formula	case	functional	remark	d_min(N_ads-C_surf) [angstrom]
atomic N adsorbed on the clean TiC(100) surface	coverage 0.82 per nm²	vdW-DF2	a bond of the surface opens	1.20